adsorbed Ir monomer on Ni(111) stretched biaxially by 1.5% by RPBE -> dTS(ad–Ni), shortest, lowest-barrier hop 2.31 angstrom, perpendicular height at the transition state for the most favourable hop, referenced to the clean surface's highest atom 1.75 angstrom, Bader charge in the transition state (TS) of the easiest hop -0.34 e, abs(μ_spin) on the adatom (Hirshfeld, easiest-hop saddle) 1.52 μB